DFT results

[mBJ] AlGa3In2As6 (P1), under biaxial strain of +2.4% in the (001) plane: calculated band gap = 1.0 eV
[WC] BiAuCs2Br6 (P4/mmm), at a pressure of 2 GPa (remark: doubtful): DOS within ~0.2 eV of EF = 0.143 states/eV per atom
[DFT-r2SCAN] Mo3WNb3 (R3m), (0001)-plane biaxial strain: +3%, cell clamped out of plane: DOS within ~0.2 eV of EF = 0.773 states/eV per atom, elastic strain energy = 40.24 meV atom⁻¹, avg. in-plane stress (+ = tension) = 12.14 GPa
[PET-OMat-S (machine-learned potential)] ZnPtLa2 (P4/mmm): average volume per atom = 26 A^3/atom